DFT results

non-crystalline Si0.52Al0.3Y0.18O1.76 by r2SCAN+rVV10 (remark: a learned potential made the glass; this method failed its lab check; its conductivities tend to be low) → Allen–Feldman thermal conductivity κ_AF at 300 K 0.905 W m-1 K-1, thermal diffusivity κ/(ρc) at 300 K 0.436 mm²/s
non-crystalline Zn0.46Ga0.23In0.17W0.14O1.48 by r2SCAN+rVV10 (remark: a learned potential made the glass; this method failed its lab check; its conductivities tend to be low) → Allen–Feldman thermal conductivity κ_AF at 300 K 0.683 W m-1 K-1, thermal diffusivity κ/(ρc) at 300 K 0.271 mm²/s
amorphous Hf66Ta17Zr17 oxide by r2SCAN+rVV10 (remark: a learned potential made the glass; this method failed its lab check; its conductivities tend to be low) → Allen–Feldman thermal conductivity κ_AF at 300 K 0.824 W m-1 K-1, thermal diffusivity κ/(ρc) at 300 K 0.333 mm²/s
non-crystalline Hf0.5Si0.23Lu0.14Al0.13O1.865 by r2SCAN+rVV10 (remark: a learned potential made the glass; this method failed its lab check; its conductivities tend to be low) → Allen–Feldman thermal conductivity κ_AF at 300 K 0.684 W m-1 K-1, thermal diffusivity κ/(ρc) at 300 K 0.294 mm²/s
non-crystalline H24N7O7Si62 (ρ = 2.322 g/cm³) by r2SCAN+rVV10 (remark: a learned potential made the glass; this method failed its lab check; its conductivities tend to be low) → Allen–Feldman thermal conductivity κ_AF at 300 K 0.625 W m-1 K-1, thermal diffusivity κ/(ρc) at 300 K 0.336 mm²/s
amorphous Hf70Y30 oxynitride with 40% N by r2SCAN+rVV10 (remark: a learned potential made the glass; this method failed its lab check; its conductivities tend to be low) → Allen–Feldman thermal conductivity κ_AF at 300 K 0.782 W m-1 K-1, thermal diffusivity κ/(ρc) at 300 K 0.333 mm²/s
non-crystalline Si0.64C0.36 (ρ = 2.368 g/cm³) by r2SCAN+rVV10 (remark: a learned potential made the glass; this method failed its lab check; its conductivities tend to be low) → Allen–Feldman thermal conductivity κ_AF at 300 K 0.820 W m-1 K-1, thermal diffusivity κ/(ρc) at 300 K 0.465 mm²/s
non-crystalline Ge28Se26Si17Te29 by r2SCAN+rVV10 (remark: a learned potential made the glass; this method failed its lab check; its conductivities tend to be low) → Allen–Feldman thermal conductivity κ_AF at 300 K 0.145 W m-1 K-1, thermal diffusivity κ/(ρc) at 300 K 0.114 mm²/s
non-crystalline Ga8In20S66Se6 by r2SCAN+rVV10 (remark: a learned potential made the glass; this method failed its lab check; its conductivities tend to be low) → Allen–Feldman thermal conductivity κ_AF at 300 K 0.198 W m-1 K-1, thermal diffusivity κ/(ρc) at 300 K 0.135 mm²/s
non-crystalline Ti0.6Pb0.4O1.6 by r2SCAN+rVV10 (remark: a learned potential made the glass; this method failed its lab check; its conductivities tend to be low) → Allen–Feldman thermal conductivity κ_AF at 300 K 0.643 W m-1 K-1, thermal diffusivity κ/(ρc) at 300 K 0.294 mm²/s
non-crystalline Sn0.29In0.28Al0.25Ga0.18O1.645 by r2SCAN+rVV10 (remark: a learned potential made the glass; this method failed its lab check; its conductivities tend to be low) → Allen–Feldman thermal conductivity κ_AF at 300 K 0.791 W m-1 K-1, thermal diffusivity κ/(ρc) at 300 K 0.322 mm²/s
non-crystalline Si0.45N0.21C0.18H0.16 (ρ = 2.093 g/cm³) by r2SCAN+rVV10 (remark: a learned potential made the glass; this method failed its lab check; its conductivities tend to be low) → Allen–Feldman thermal conductivity κ_AF at 300 K 0.722 W m-1 K-1, thermal diffusivity κ/(ρc) at 300 K 0.444 mm²/s